Simulation summary

compound & symmetry & functional & result \\
\hline
Sc3PdAl3Ge2 & P-62m & DFT-r2SCAN & avg. Bader charge (Sc) 1.50 e; avg. Bader charge (Pd) -3.43 e; avg. Bader charge (Al) 1.28 e; avg. Bader charge (Ge) -2.46 e \\
Sr2Au4In3 & Cmce & DFT-r2SCAN & avg. Bader charge (Sr) 1.43 e; avg. Bader charge (Au) -1.02 e; avg. Bader charge (In) 0.41 e \\
KNa2LiBr4 & Cmcm & r²SCAN+rVV10 & avg. Bader charge (K) 0.85 e; avg. Bader charge (Na) 0.87 e; avg. Bader charge (Li) 0.89 e; avg. Bader charge (Br) -0.87 e \\
CsPuVI6 & P312 & r²SCAN+U & avg. Bader charge (Cs) 0.86 e; avg. Bader charge (Pu) 1.80 e; avg. Bader charge (V) 1.25 e; avg. Bader charge (I) -0.65 e \\
TlIn(SeO4)2 & C2/m & DFT-r2SCAN & avg. Bader charge (Tl) 0.89 e; avg. Bader charge (In) 2.12 e; avg. Bader charge (Se) 2.99 e; avg. Bader charge (O) -1.12 e \\
C16H12Cl2F2N2 & P21/c & r²SCAN+rVV10 & avg. Bader charge (C) 0.22 e; avg. Bader charge (H) 0.06 e; avg. Bader charge (N) -1.24 e; avg. Bader charge (Cl) -0.22 e; avg. Bader charge (F) -0.69 e \\
Sc3Ga5O12 & Ia-3d & DFT-r2SCAN & avg. Bader charge (Sc) 2.16 e; avg. Bader charge (Ga) 1.95 e; avg. Bader charge (O) -1.35 e \\
BaMg3Zn2 & C2/m & DFT-r2SCAN & avg. Bader charge (Ba) 1.17 e; avg. Bader charge (Mg) 1.10 e; avg. Bader charge (Zn) -2.23 e \\
BaPd2AsP & I4/mmm & DFT-r2SCAN & avg. Bader charge (Ba) 1.32 e; avg. Bader charge (Pd) -0.25 e; avg. Bader charge (As) -0.47 e; avg. Bader charge (P) -0.35 e \\
K2RhBr2Cl4 & I4/mmm & r²SCAN+rVV10 & avg. Bader charge (K) 0.88 e; avg. Bader charge (Rh) 1.03 e; avg. Bader charge (Br) -0.34 e; avg. Bader charge (Cl) -0.52 e \\
Cs2CoRhS4 & Fddd & r²SCAN+rVV10 & avg. Bader charge (Cs) 0.82 e; avg. Bader charge (Co) 0.83 e; avg. Bader charge (Rh) 0.43 e; avg. Bader charge (S) -0.72 e \\
K2HgUI6 & R3 & r²SCAN+U & avg. Bader charge (K) 0.85 e; avg. Bader charge (Hg) -0.02 e; avg. Bader charge (U) 2.04 e; avg. Bader charge (I) -0.62 e \\
Ta4CoAs & P4/mcc & DFT-r2SCAN & avg. Bader charge (Ta) 0.67 e; avg. Bader charge (Co) -1.41 e; avg. Bader charge (As) -1.26 e \\
CaAu4Zn6 & P-6m2 & DFT-r2SCAN & avg. Bader charge (Ca) 1.48 e; avg. Bader charge (Au) -0.99 e; avg. Bader charge (Zn) 0.41 e \\
BaPb2BrF5 & P4/nmm & DFT-r2SCAN & avg. Bader charge (Ba) 1.75 e; avg. Bader charge (Pb) 1.50 e; avg. Bader charge (Br) -0.73 e; avg. Bader charge (F) -0.80 e \\
KNa2BiCl6 & R3 & r²SCAN+rVV10 & avg. Bader charge (K) 0.87 e; avg. Bader charge (Na) 0.88 e; avg. Bader charge (Bi) 1.77 e; avg. Bader charge (Cl) -0.73 e \\